DFT results

1. beta-gallia (No. 12), pair made of a lithium-on-gallium substitution and a nitrogen-on-oxygen substitution (Li_Ga–N_O), charge +2, at a 3-fold site of O and a 4-fold site of Ga, C1 symmetry, atom: the defect's Li, with 4 O, 1 N and 1 Ga as neighbours: r²SCAN on-site force constant (stiffest axis, with all other atoms held) 11.2 eV/Å², on-site force constant (middle axis, with all other atoms held) 7.88 eV/Å², on-site force constant (softest axis, with all other atoms held) 2.06 eV/Å²
2. CuAu-I ordered In0.5Ga0.5As (No. 115), pair made of a tin-on-indium substitution and the hydrogen interstitial (Sn_In–H_i), In and Ga in alternate (001) planes (the real alloy is mostly random), charge 0, Cs symmetry, atom: the defect's H, with 1 Sn as neighbours: r²SCAN on-site force constant (stiffest axis, with all other atoms held) 7.60 eV/Å², on-site force constant (middle axis, with all other atoms held) 2.06 eV/Å², on-site force constant (softest axis, with all other atoms held) 1.58 eV/Å², harmonic zero-point energy with H less that with D 51 meV